Hf5S8 (space group C2/m), (11-1) surface, ending in 2 S over 2 Hf / r²SCAN / electron work function 3.94 eV